DFT results

Formula & Space group & Case & Theory & Remark & Result \\
\hline
InBi3S6(100) & P21/m, monoclinic & - & r2SCAN+rVV10 & - & surface energy σ 0.26 J m⁻² \\
NbNiLiO4(110) & P4322, tetragonal & - & DFT-r2SCAN & - & surface energy σ 0.91 J m⁻² \\
SrZn2As2 & P-3m1 & (10-11) surface, against: InP & HSE06, as a correction to r2SCAN+rVV10 & - & IP (HSE06) 3.87 eV; electron affinity χ calculated with HSE06 2.69 eV \\
AgNa2Sb & Cmcm, orthorhombic & - & DFT-HSE06 & - & calculated band gap Eg 1.06 eV \\
Lu2Ge2O7 & C2/m & - & DFT (LDA) & - & B0 145 GPa \\
CuNd3Ge3(20-1) & C2/m, monoclinic & - & DFT-r2SCAN & - & r2SCAN-calculated energy of nondissociative adsorption of CH4 -0.16 eV \\
MgKSb & P4/nmm, tetragonal & - & r2SCAN+rVV10 & - & ρ_calc 3.27 g/cm³; signed distance to the hull of all other phases (positive above) -127 meV per atom; cohesive energy 2.58 eV per atom \\
gold diantimonide & C2/c, monoclinic & - & RPBE & relaxed again to an a axis 6% longer than its try's & COOH adsorption energy (RPBE) 0.01 eV; HCOO adsorption energy (RPBE) -0.46 eV; ΔE_COOH* − ΔE_HCOO* calculated with RPBE 0.468 eV \\
SnHgMgSe4 & I-4, tetragonal & - & DFT-HSE06 & - & calculated band gap Eg 1.70 eV \\
AlZr6O(3-2-12) & R-3, rhombohedral & - & DFT-r2SCAN & on (3−2−12), with the saddle 0.36 eV below the gas & ΔE‡_diss from H2(g) (r²SCAN) 0 eV \\
PbSi3 & P-4m2 & face: (0 0 1) & DFT-r2SCAN & with most of the surface rearranged & A({001})/A_total from the Wulff construction 4.2 % \\
Ti7GeV16O56 & R-3, rhombohedral & - & DFT-r2SCAN & - & formation energy from the elements -2.69 eV per atom \\
Na2Ba2FeTi3Si4O18 & P1 & - & r2SCAN+U & the magnetic order is undecided & largest local moment 3.36 Bohr magnetons; magnetisation μ0M 0.12 T; energy of the lowest non-ferromagnetic order relative to the ferromagnetic state 0.0 meV per magnetic atom \\
Sc3ZrN3 & I-43m & interstitial Se & DFT-r2SCAN & with one N atom pushed out of its site, with the framework broken & binding energy for single-Se insertion 1.09 eV \\
MoNb & Cmmm, orthorhombic & - & DFT-r2SCAN & - & ρ_calc 9.41 g/cm³; signed distance to the hull of all other phases (positive above) 49 meV per atom; cohesive energy 6.09 eV per atom; DOS at the Fermi level 0.59 per eV per atom \\
BiSc17Ir6O36 & P1 & - & r2SCANh & - & calculated band gap Eg 3.32 eV \\
VCu3Ba2S6 & C2/c, monoclinic & - & DFT-r2SCAN & - & ρ_calc 4.46 g/cm³; signed distance to the hull of all other phases (positive above) 22 meV per atom; cohesive energy 4.43 eV per atom \\
Pd5Se8(111) & F-43m, cubic & - & RPBE & - & RPBE-calculated hydrogen adsorption energy ΔE_H* 0.04 eV; RPBE-calculated sulfur adsorption energy ΔE_S* 0.42 eV; hydrogen adsorption energy minus sulfur adsorption energy calculated with the RPBE functional -0.38 eV \\
Ag2BaGeS4 & I-42m, tetragonal & - & HSE06 with spin-orbit coupling where it matters, at 300 K & - & HSE06 density-of-states hole mass mdh 0.57 m_e \\
NiNa2H4 & I4/mmm, tetragonal & - & DFT-r2SCAN & - & B0 25 GPa \\
BiPr3O4Br4 & P4mm, tetragonal & - & DFT-HSE06 & 4f levels left out & calculated band gap Eg 4.39 eV \\
UKBr6 & R-3, rhombohedral & - & DFT-HSE06 & - & calculated minimum direct band gap 2.85 eV; calculated band gap including spin-orbit coupling 2.63 eV \\
Sn2Na2Se3 & I213, cubic & - & DFT-r2SCAN & - & formation energy from the elements -0.80 eV per atom \\
CrNi4 & I4/m & - & DFT-r2SCAN & - & shear modulus 101 GPa; elastic modulus 260 GPa \\
GaNiHf(11-21) & P-62m, hexagonal & - & the study of adsorption in HSE06+D4 (starting from r2SCAN's structures) & on one of two sides that nearly tie & E_ads(O) from HSE06+D4 -2.52 eV; E_ads(N) from HSE06+D4 -2.01 eV; E_ads(N) − E_ads(O) (HSE06+D4) 0.52 eV \\
RhFeNb6 & Pm-3, cubic & neutral vacant Rh site (Va_Rh) & DFT-r2SCAN & - & total magnetic moment difference (cell with one vacancy minus perfect cell) 0.00 Bohr magnetons \\
Bi2ErO4I & P4/mmm, tetragonal & - & DFT-r2SCAN & 4f moments left out & magnetic moment 0.00 μB per atom \\
Nb3Si2 & P4/mbm, tetragonal & - & r2SCAN, for its lowest face & - & E_surf 2.13 J m⁻²; work function Φ 4.19 eV \\
ZnCs4P2 & R-3m, rhombohedral & - & DFT-r2SCAN & - & cell volume per atom 43.2 A^3/atom \\
AgSeO3 & C2/m, monoclinic & - & r2SCAN+rVV10 & - & energy of exfoliation 20.62 meV Å⁻² \\
Mg3PON3 & Pmn21, orthorhombic & - & DFT-HSE06 & - & calculated band gap Eg 4.39 eV \\
V7TaIn24O56 & Fmm2, orthorhombic & - & DFT-HSE06 & - & calculated band gap including spin-orbit coupling 2.86 eV \\